- Ca4VF10 [C2/m], at 300 K: r2SCAN+U size of cubic forces relative to harmonic forces in per cent for classical thermal motion 19, four-phonon percentage of the total scattering rate of heat-carrying phonons 8, coherences' conductivity κ$_C$ as a percentage of total lattice thermal conductivity 27
- GeRuSe [Pmn2$_1$]: HSE06 + SOC number density of carriers of each sign without doping at 600 K 2.9e+15 per cm³, number density of carriers of each sign without doping at 900 K 2.6e+17 per cm³